Simulation summary

1. Si-terminated tetragonal WSi2(112) with subsurface interstitial F, fluorine overlayer of 9.7 atoms/nm² (8 per cell), most loosely bound atom at its most stable interstitial site within a depth of 2.15 Å, others left adsorbed: rev-vdW-DF2 (remark: a host atom moved far off its site; metastable, as a structure with a displaced host atom lies lower) height h of F above the top atoms of the bare surface -1.99 Å, minimum F–Si interatomic distance 1.76 Å, minimum F–W interatomic distance 2.16 Å, distance d_F–F to the nearest neighbouring F of the overlayer 4.35 Å, Bader charge of the fluorine atom -0.92 e
2. reaction Co(iPr-amd)2(g) → Co(s) + HiPr-amd(g) + CH3CH(CH3)NCCH2(g) + CH3CN(g) + 1/2 C2H4(g) + H2(g), HiPr-amd: N,N'-diisopropylacetamidine, iPr-amd: N,N'-diisopropylacetamidinate: rev-vdW-DF2 (remark: this method missed its lab check, putting depositions too far uphill) ΔEel for the reaction 2.17 eV, Gibbs free energy change at 200 °C for gaseous reactants and products each at 1 bar -1.09 eV, Gibbs free energy change at 300 °C for gaseous reactants and products each at 1 bar -1.68 eV, Gibbs free energy change at 400 °C for gaseous reactants and products each at 1 bar -2.27 eV
3. CCCHCC adsorbed on Al/Co-terminated CoAl(110) precovered with 14.3 Al per nm², 0.91 nm² cell: optB88-vdW//rev-vdW-DF2 (remark: the same calculation in rev-vdW-DF2 missed its lab check on clean surfaces; the surface itself rearranges) formation energy with CH4(g) and H2(g) as reference states 7.65 eV, change in adsorption energy relative to the clean surface (positive = weaker binding) 0.61 eV
4. loss of one O atom from adsorbed HCOOH to the Ru(0001) surface, leaving CHOH* and O*, at an oxygen precoverage of 5.9 atoms per nm², A = 1.02 nm²: rev-vdW-DF2 (remark: the barrier may be too high, as the path starts above the reactants' lowest state) TS O···C distance (bond cleavage) 1.95 Å, ν‡ (magnitude of the imaginary frequency, fixed slab) 382 cm-1, net charge on the adsorbate at the saddle point (Bader partitioning) -0.56 e, ZPE(TS) − ZPE(reactant state) -0.04 eV
5. hexagonal gallium nitride (space group P63mc, no. 186), B substituting for Ga at an a-type threading edge dislocation (TED), Burgers vector 1/3⟨11-20⟩, line along [0001], glide plane (1-100), core structure: 5/7 ring, one defect per 10.4 Å of line: dielectric-dependent r²SCAN hybrid on r²SCAN geometries (remark: the same calculation in r2SCAN missed its lab check in Si) segregation energy to the dislocation for charge state 0, sign chosen so that positive means attraction 3.04 eV
6. clean AlN(10-10), reaction Hf(NMe2)4 → Hf(NMe2)3* + NMe2* (dissociative adsorption), surface supercell of 0.93 nm²: rev-vdW-DF2//r²SCAN+rVV10 (remark: r2SCAN+rVV10 missed its lab check on barriers; a barrierless path may exist; a higher saddle may lie on the way; a lower path may exist; crowded by its periodic images; the saddle covers only a later part of the step; the saddle covers only part of the step) reverse barrier 0.20 eV
7. bare Cu2O(111), surface Cu atom (bonded to 2 H and O, and to C of the adsorbate; 0.6 Å below the adsorbate-free surface's top heavy atom) beside reacted ZnEt2 (split into C2H5Zn (on Cu and O) and C2H5O (with O from the slab, with no bond to the surface)), coverage 0.81 per nm²: r²SCAN on r²SCAN+rVV10 geometries (remark: another termination may be more stable; the surface is metastable, as it has a lower form; includes a rearrangement of the slab; other products may be lower) Q_Bader of Cu (ground state) 0.52 e, Bader charge of Cu with the core hole (hole charge included) 1.05 e
8. a-InGaZnO (In:Ga:Zn = 2:3:1), Ga atom (bonded to 5 O; 3.09 Å from the defect) at an O vacancy (charge +2; the missing O was bonded to 2 In and 1 Ga; nearest metals In at 2.1 Å, In at 2.4 Å, Ga at 2.8 Å, Ga at 3.1 Å and Zn at 3.3 Å): HSE06 on r²SCAN geometries (remark: such values missed their lab check; a learned potential made the glass; includes a lasting rearrangement of the glass) ⁷¹Ga quadrupole coupling C_Q (eQV_zz/h) 10.3 MHz
9. a regular Si-O bond near the interface of SiO2 on Si(001), 0.7 Å into the amorphous SiO2 from interface 1, total charge 0, reaction: among the atoms of Si-O + HF, a step that breaks F-H and forms Si-F and O-H: RPBE (remark: one path at one site in one model; the reactants have a lower arrangement; not checked against measurements) reaction energy, ΔE 0.41 eV
10. β-Si3N4(0001) surface terminated with 6.0 F and 6.0 NH per nm², ligand transfer F* + GeCl4 → Cl* + GeFCl3, which hands Cl to a top Si atom (originally bonded to 3 N and 1 F), cell area 1.50 nm²: ωB97M-V//r²SCAN+rVV10 (remark: not checked against measurements) adsorption energy before reaction (negative if bound) -0.44 eV, ΔEr from isolated reactants to desorbed products 0.70 eV, energy change from the separated reactants to the products as adsorbed, desorption not included 0.18 eV, desorption energy (E_des) of the gas-phase product 0.52 eV
11. amorphous ternary oxide containing gallium and zinc in a mole ratio of 1 to 2, Zn atom (neighbours O at 1.92, 2.06 and 2.28 Å; H at 1.55 Å; nearest metal Zn at 3.26 Å; 1.55 Å from the defect) at interstitial H (charge -1; as H on metal; nearest metals Zn at 1.6 Å, Ga at 2.9 Å, Zn at 3.0 Å, Zn at 3.2 Å and Ga at 3.4 Å): r²SCAN (remark: such values missed their lab check; a learned potential made the glass; usually not the lowest form at this charge) nuclear quadrupole coupling constant C_Q of ⁶⁷Zn -36.7 MHz, electric field gradient asymmetry parameter 0.66
12. Be atom occupying an W site in amorphous W64B20N16, averaged over sites: r²SCAN (remark: not checked against measurements; a learned potential made the glass; sites were chosen for an easy hop of the host's atom) vacancy binding energy, Eb, with a neighbouring W vacancy (positive if attractive) 0.03 eV, Em into a neighbouring V_W 0.20 eV, vacancy-hop activation energy relative to W self-diffusion (migration barrier difference minus binding energy) -0.72 eV